First-principles data

crystal, space group, system, measured, method, result
ZrTeSe2, Pnma, carriers: both, -, HSE06 hybrid DFT, "least vertical distance from the holes' band to the next, near its edge, in HSE06 0.05 eV; contrast between the electrons' and the holes' directions in HSE06 90.7; mean mass of the heavier carrier in HSE06 0.51 mₑ"
Al5Hf2Si, #115, -, -, r2SCAN meta-GGA, shear modulus 102 GPa; Young's modulus 238 GPa
ScNaSi, #129, -, -, r2SCAN meta-GGA, volume 26.1 Å³ per atom
CsLuSeO3I2, #11, -, -, HSE06 hybrid DFT, calculated least direct gap 5.06 eV; calculated band gap with spin-orbit coupling 4.75 eV; density 4.90 g/cm³; energy above competing phases 35 meV/atom
HfSiTe, P4/nmm, -, -, r2SCAN meta-GGA, phonon-limited resistivity at 300 K 16.3 μΩ cm
YZr3S6, C2/m, -, -, r2SCAN+rVV10, density 4.24 g/cm³; energy above competing phases 19 meV/atom; cohesive energy 6.08 eV/atom; states at Fermi level 0.46 per eV per atom
Zr7N6Cl2, P-3m1, -, -, "r2SCAN+rVV10, harmonic", "lowest optical phonon at Γ (negative if imaginary) by r2SCAN 44 cm⁻¹; highest phonon at Γ without the LO shift by r2SCAN 541 cm⁻¹; lowest phonon among the waves that double the cell (negative if imaginary) by r2SCAN 9 cm⁻¹; most imaginary phonon (negative, or 0 if there is none) by r2SCAN 0 cm⁻¹; top of the phonon spectrum by r2SCAN 548 cm⁻¹; mean phonon frequency by r2SCAN 304 cm⁻¹"
wurtzite InSb, P63mc, -, "InSb (F-43m): density = 5.77 g/cm³ (300 K); InSb (zincblende, F-43m): cohesive energy = 538 kJ/mol (298 K, atomization enthalpy from thermochemical data)", r2SCAN+rVV10, density 5.65 g/cm³; energy above competing phases 11 meV/atom; cohesive energy 2.90 eV/atom